{"formula": "chlorinated m-HfO2(-111) (2.3 terminal Cl/nm², 6.9 bridging Cl/nm²)", "case": "reaction Cl* + MoOCl4 → MoOCl5* (bound by one of its O in the place of that Cl), 1.31 nm² slab cell, gas phase at 10 Pa", "xc": "transition-state theory on HSE06-D3(BJ)//r2SCAN+rVV10", "remark": "r2SCAN+rVV10 missed its lab check on sticking probabilities; includes the strain of a crowded layer", "Arrhenius activation energy of the reaction from the adsorbed state at 250 °C [eV]": 0.92, "common logarithm of the forward reaction rate coefficient (per second, from the adsorbed state) at 250 °C": 2.6, "log10 of the reverse rate constant in s⁻¹ at 250 °C": 9.7, "log10(r_fwd / s⁻¹) per site at 250 °C, reverse reaction neglected": -3.0}
{"formula": "non-crystalline SiO2 with 4.1 surface OH groups per square nanometer", "case": "Mo(CO)6 adsorbed on a full inhibitor layer of pivalic acid (bound by tBuCOOH + OH* → C5H9O2* + H2O; 2.8 per nm²), less one molecule per cell,, 1.45 nm² slab cell, gas phase at 10 Pa", "xc": "transition-state theory on optB88-vdW//r2SCAN+rVV10", "remark": "not checked against measurements; one patch of a glass that a learned potential made; the slab has a lower form; with estimated vibrations", "log10 of the equilibrium fractional coverage of the molecular (non-dissociated) precursor state at 250 °C, ignoring its reactions": -4.5}
{"formula": "Si3Ge in the P-4m2 structure with 1.56% substitution of Ge by P (dopant density 1.9×10²⁰ cm⁻³)", "case": "neutral dopants arranged periodically in an ordered alloy, fixed undoped r2SCAN cell, without spin-orbit interaction", "xc": "TASK on r2SCAN geometries", "remark": "the same calculation in HSE06 missed its lab check", "optical effective mass along the c axis (undoped host, rigid bands, same electron concentration) [m₀]": 0.290, "conductivity effective mass perpendicular to c (pristine host, rigid-band model, same electron density) [m₀]": 0.611}
{"formula": "freestanding 2H-phase WS2 monolayer with one S atom replaced by Cl under 4% in-plane biaxial tension", "xc": "r2SCAN+rVV10", "lowest-energy charge state for a mid-gap Fermi level [e]": 1}
{"formula": "reaction chd* → cyclo[CH2CHCHCHCHCH]* + H* on Si-terminated tetragonal WSi2(112)", "case": "chd: 1,3-cyclohexadiene", "xc": "optB88-vdW//rev-vdW-DF2", "remark": "not checked against measurements", "Δ_rE for separately adsorbed species [eV]": 0.01}
{"formula": "non-crystalline TiO2 with 4.1 surface OH groups per square nanometer", "case": "MoO2Cl2 adsorbed on a full inhibitor layer of (dimethylamino)trimethylsilane (bound by SiMe3(NMe2) + H* → SiC3H9* + C2H7N; 3.4 per nm²), 1.46 nm² slab cell, gas phase at 10 Pa", "xc": "transition-state theory on rev-vdW-DF2//r2SCAN+rVV10", "remark": "not checked against measurements; one patch of a glass that a learned potential made; with estimated vibrations", "log10 of the equilibrium fractional coverage of the molecular (non-dissociated) precursor state at 400 °C, ignoring its reactions": -10.3}
{"formula": "Ti(N(CH3)2)2Cl2 adsorbed on Al-terminated Al3Ti(110)", "xc": "rev-vdW-DF2", "adsorption zero-point energy difference, adsorbed minus free state [eV]": 0.09, "net charge of the adsorbed species by Bader analysis [e]": -1.67, "ΔΦ (after minus before adsorption) at one adsorbate per 1.4 nm² [eV]": -0.40, "wavenumber of the stiffest harmonic adsorbate mode [cm⁻¹]": 3023}
{"formula": "Mn at the (10-11)[1-210] symmetric tilt boundary in hexagonal close-packed Ru", "case": "occupying Ru lattice sites, 7.6 solutes per nm²", "xc": "r2SCAN", "minimum Mn-Ru distance [Å]": 2.48, "shortest Mn–Mn interatomic distance [Å]": 2.70, "Bader charge of the Mn solute [e]": 0.62, "extra boundary-normal displacement of the grains compared with the clean boundary (positive = expansion) [Å]": -0.09}
{"formula": "non-crystalline InGaZnO4", "case": "O atom (bonded to 3 In; 2.87 Å from the defect) at interstitial H (charge -1; as H on metal; nearest metals Ga at 1.7 Å, Zn at 1.8 Å, Ga at 2.9 Å, Zn at 2.9 Å and Ga at 3.2 Å)", "xc": "LAK on r2SCAN geometries", "remark": "such values missed their lab check; a learned potential made the glass; usually not the lowest form at this charge", "C_Q (e²qQ/h) of ¹⁷O [MHz]": 4.47}
{"formula": "the gas-phase reaction WF6 + Si(OH)(CH3)(OSiH3)2 → W(OSi(CH3)(OSiH3)2)F5 + HF", "case": "second reactant: a molecular model of a silanol beside a methyl; surface modeled: a low-k organosilicate", "xc": "transition-state theory with Eckart tunneling on PBE0-D3(BJ)//ωB97X-D3(BJ)", "remark": "not checked against measurements", "log10 of the high-pressure-limit rate constant (cm³ molecule⁻¹ s⁻¹) at 100 °C": -23.3, "log10 of the high-pressure-limit rate constant (cm³ molecule⁻¹ s⁻¹) at 200 °C": -21.8, "log10 of the high-pressure-limit rate constant (cm³ molecule⁻¹ s⁻¹) at 300 °C": -20.8, "log10 of the high-pressure-limit rate constant (cm³ molecule⁻¹ s⁻¹) at 400 °C": -20.1}
{"formula": "an O vacancy near the interface of amorphous HfO2 on amorphous InGa3Zn2O8", "case": "0.9 Å into the amorphous HfO2 from interface 2, total charge +1, reaction: H in the O vacancy → the vacancy + H on a nearby anion", "xc": "r2SCAN", "remark": "one path at one site in one model; the products have a lower arrangement; not checked against measurements", "reverse reaction barrier [eV]": 0.06, "ΔE = E_final − E_initial [eV]": 1.57}
{"formula": "corundum (Al2O3)", "case": "interstitial rhodium atom, net magnetization 2 μB (q = +1), 1 μB (q = 0)", "xc": "HSE06", "remark": "such values missed their lab check", "structural relaxation energy of the q = +1 state from the atomic positions of the q = 0 state [eV]": 2.27, "Huang–Rhys factor for lattice relaxation after the charge-state change 0 → +1, evaluated in charge state +1": 80, "effective vibrational energy ħΩ of the charge +1 state along the +1/0 configuration coordinate [meV]": 24, "structural relaxation energy of the q = 0 state from the atomic positions of the q = +1 state [eV]": 1.95, "Huang–Rhys factor for lattice relaxation after the charge-state change +1 → 0, evaluated in charge state 0": 61, "effective vibrational energy ħΩ of the charge 0 state along the +1/0 configuration coordinate [meV]": 27}
{"formula": "gas-phase reaction Al(N(CH3)2)2(Me-amd) → AlH(N(CH3)2)(Me-amd) + CH3NCH2", "case": "Me-amd: N,N'-dimethylacetamidinate", "xc": "transition-state theory on PBE0-D3(BJ) with Lindemann falloff", "remark": "the same calculation in ωB97M-V missed its lab check on main-group rates", "log10 of the first-order rate constant in s⁻¹ at 300 °C under 100 Pa of N2": -6.3}
{"formula": "interstitial O in the stack W(110)/amorphous HfO2/W(110), with 6.2 additional O/nm²", "case": "N = 8.8×10¹³ cm⁻², inside the electrode at 3.4 Å from interface 1", "xc": "LAK", "remark": "one site in one model", "q_B(O), the net Bader charge [e]": -1.37}
{"formula": "SiH2I2 on the Si-terminated (10-12) surface of NbSi2", "xc": "rev-vdW-DF2", "remark": "an adsorbate has partly split; some starts fell apart, so it may be short-lived", "smallest bond length between I of the adsorbate and Nb of the surface [Å]": 3.00, "smallest bond length between I of the adsorbate and Si of the surface [Å]": 3.12, "d_min(Si_ads-Si_surf) [Å]": 2.35, "longest I-Si bond length in the adsorbate [Å]": 3.12, "length of the Si–H bond in the adsorbed state [Å]": 1.49}
{"formula": "initially unpassivated, dimerized germanium (100) in the buckled p(2×2) structure, after adsorbing 1.6 oxygen atoms per nm²", "case": "simulation cell with a 1.28 nm² cross-section parallel to the surface", "xc": "r2SCAN+rVV10", "remark": "a rebuilt layer, which a real surface needn't reach", "average net charge from Bader analysis per added O atom coordinated by 3 Ge and located over 0.6 Å lower than at least one of them [e]": -1.31, "mean O–Ge bond distance for added O coordinated to 3 Ge and lying more than 0.6 Å below at least one of them [Å]": 1.908}